Calculated properties

crystal, system, method, remark, result
amorphous InGaZnO4 of low density (4.75 g/cm³), "O atom (bonded to 1 In, 1 Ga and 1 Zn; 2.27 Å from the defect) at an O vacancy holding one H (charge -1; as H on metal; the missing O was bonded to 1 In, 1 Ga and 2 Zn; nearest metals Zn at 1.7 Å, Ga at 2.0 Å, Zn at 2.3 Å, In at 2.5 Å and Zn at 3.2 Å)", HSE06 on r2SCAN geometries, "such values missed their lab check; a learned potential made the glass; it may ionize in a larger cell; metals trap two of the electrons, and in HSE06 such forms are almost never as stable as charge +1", oxygen-17 quadrupolar coupling C_Q 5.13 MHz
"(2,4-dimethylpentadienyl)(ethylcyclopentadienyl)ruthenium adsorbed on dried amorphous SiO2, with strained, exposed Si and 1.4 free OH per nm²", "intact molecule, surface coverage 0.69 nm^-2", rev-vdW-DF2//r2SCAN+rVV10, "the same calculation in r2SCAN+rVV10 missed its lab check; one small patch, and a learned potential made the glass; the surface is metastable, as it has a lower form", "adsorption energy, defined as E(adsorbate/surface) − E(surface) − E(free adsorbate) -0.94 eV"